Computed values

## Cd₂LiGe (space group F4̄3m), at 4.5 GPa
r2SCAN+D3(BJ) results
DOS within ~0.2 eV of EF: 0.333 states/eV per atom
mean Fermi speed: 10.12 10⁵ m/s

## Mn₂Ni (space group P4/nmm)
optB86b-vdW results
DOS within ~0.2 eV of EF: 1.386 states/eV per atom
near-EF spin polarization: 12.32 %
maximum atom-resolved spin moment: 0.947 μB

## CdZnS₂ (space group R3m), -1% biaxial strain in the (10-10) plane
PET-OMat-S (machine-learned potential) results
volume: 22.8 Å^3/atom

## TaVMoSi₆ (space group P2)
CHGNet 0.3.0 (machine-learned potential) results
volume: 13.7 Å^3/atom

## ScCdInO₄ (space group R3m), at 6 GPa
DFT-PBE results
volume: 13.7 Å^3/atom

## epsilon-tantalum nitride (space group P6̄2m), +1% biaxial strain in the (0001) plane
DFT-PBEsol results
elastic strain energy: 4.740 meV/atom
average in-plane stress (tensile positive): 6.822 GPa

## EuPd₂Ge₂ (space group P4/nmm), +0.75% biaxial strain in the (110) plane
DFT-PBE results
remark: doubtful
DOS within ~0.2 eV of EF: 1.088 states/eV per atom
near-EF spin polarization: 55.09 %

## Cr3Si-type Nb₃Sb, +0.8% uniaxial strain along [001]
PET-OMat-S (machine-learned potential) results
elastic strain energy: 0.532 meV/atom
σ_uniaxial (tensile > 0): 1.172 GPa